DFT results

Task: estimate the PET-MAD-S 1.6+D3(BJ) (machine-learned potential) result for tetragonal Te [P4₁, No. 76].
Answer: lowest optical phonon frequency at Γ (imaginary shown as negative) 21.02 cm^-1

Task: estimate the HSE06 hybrid DFT result for CsAuMgTe2 [Cmme] (-3% biaxial strain in the (010) plane).
Answer: lowest optical phonon frequency at Γ (imaginary shown as negative) 16.30 cm^-1

Task: estimate the SevenNet-l3i5 (machine-learned potential) result for tetragonal Ta₃W₂Co [P4/mmm, No. 123] (with the lattice vectors of Ta₃W₂Mo).
Answer: lowest optical phonon frequency at Γ (imaginary shown as negative) 51.95 cm^-1

Task: estimate the DFT-LDA result for tetragonal YBiO₂I₂ [P4mm, No. 99].
Answer: lowest optical phonon frequency at Γ (imaginary shown as negative) 57.79 cm^-1

Task: estimate the r2SCAN meta-GGA result for K2NaVO8 [I-42m].
Answer: lowest optical phonon frequency at Γ (imaginary shown as negative) 57.58 cm^-1, average ε∞ 2.864 and mean long-wavelength refractive index 1.692

Task: estimate the r2SCAN meta-GGA result for monoclinic InGa₃As₃N [Pm, No. 6] (+3.6% [001] uniaxial strain).
Answer: lowest optical phonon frequency at Γ (imaginary shown as negative) 59.15 cm^-1

Task: estimate the r2SCAN meta-GGA result for trigonal In₃NAs₂ [P3m1, No. 156] ((101̄0) plane strained biaxially by +2%).
Answer: lowest optical phonon frequency at Γ (imaginary shown as negative) 38.88 cm^-1

Q: What does HSE06 hybrid DFT give for rhombohedral Ag₂GeTeO₆ [R3, No. 146] (with the lattice vectors of Ag₂SiTeO₆)?
A: The lowest optical phonon frequency at Γ (imaginary shown as negative) is 78.78 cm^-1.